Ca2 Mg1 Se3 (space group P-3m1, No. 164), same cell size and shape as Ca₂MgS₃ / r2SCAN / min. optical phonon freq. at Γ (imag. as negative): 117.2 1/cm / average high-frequency dielectric constant: 5.612 / zero-frequency electronic refractive index (directional average): 2.369 / birefringence Δn (ne − no): 0.008
Ag1 Ba2 Br6 Li1 (space group R3, No. 146) / vdW-DF / conduction-band effective mass: 0.40 m0